DFT results

RPBE run on Nb at the (10-13)[1-210] symmetric tilt grain boundary in hcp Ru, one solute atom per 0.67 nm² (remark: the same calculation in r2SCAN missed its lab check) finished: solute segregation energy to the lowest-energy site from a substitutional site in bulk Ru (negative if bound) = -0.54 eV
RPBE run on Cl at the coincidence-lattice interface of Ru(0001) on Ti(0001), one solute atom per 1.01 nm², matched at 16:13 surface cells, rotated by 13.9°, Ti strained by 2.2% and 2.2% (remark: not checked against measurements; an idealized interface, with no sites tried inside the Ti; a lower structure may exist; a lower, rearranged form isn't counted) finished: solute segregation energy to the lowest-energy site from a substitutional site in bulk Ru (negative if bound) = -1.69 eV
RPBE run on Sn at the coincidence interface of Ru(0001) with Si-terminated 3C-SiC(111), one solute atom per 0.76 nm², matched at 4:3 surface cells, rotated by 30°, SiC strained by 1.4% and 1.4% (remark: not checked against measurements; an idealized interface, with no sites tried inside the SiC) finished: solute segregation energy to the lowest-energy site from a substitutional site in bulk Ru (negative if bound) = -0.79 eV
r2SCAN run on Ge segregant at the N-terminated Ru(0001)/TiN(111) coincidence interface, substituting on the most open Ru site, one solute atom per 1.01 nm², matched at 16:13 surface cells, rotated by 13.9°, TiN strained by 0.3% and 0.3% (remark: not checked against measurements; an idealized interface, with no sites tried inside the TiN) finished: solute binding energy relative to a substitutional site in bulk Ru, negative if bound = -0.15 eV